Calculated properties

Crystal & Space group & Case & Functional & Result \\
\hline
Ta$_{3}$MoSiP$_{3}$ & Amm2 & - & r²SCAN-L & average DOS within approximately ±0.2 eV of the Fermi level 0.244 states/eV per atom \\
CaAg$_{3}$Ga$_{2}$ & Cmmm & +2% equibiaxial strain in (001) & HSE06 & average DOS within approximately ±0.2 eV of the Fermi level 0.289 states/eV per atom; direction-averaged in-plane stress σ$_{ip}$ (positive for tension) 2.358 GPa \\
chromium phosphide (CrP) & I4$_{1}$md & cell parameters taken from VP & r²SCAN & average DOS within approximately ±0.2 eV of the Fermi level 0.681 states/eV per atom; mean Fermi speed 1.678 10⁵ m/s; spin polarization around the Fermi energy 44.72 %; highest spin magnetic moment among all atomic sites 1.230 μ_B \\
Ta$_{4}$Al$_{3}$ & P6/mmm & - & r²SCAN+SOC & average DOS within approximately ±0.2 eV of the Fermi level 0.709 states/eV per atom \\